DFT results

When Ir on Si's site in β-Si3N4 [P63/m] (charge +1, no free-carrier scattering, 1e20 defects/cm³, averaged over directions) is calculated with r²SCAN + T-matrix and Boltzmann transport (remark: this method missed its lab check on dopants that give free carriers; the defect's scattering is probably a little low; this method makes the pure crystal's conductivity far too high), the lattice thermal conductivity κL at 200 K is 63.2 W m⁻¹ K⁻¹, the lattice thermal conductivity κL at 400 K is 44.9 W m⁻¹ K⁻¹ and the lattice thermal conductivity κL at 600 K is 35.0 W m⁻¹ K⁻¹.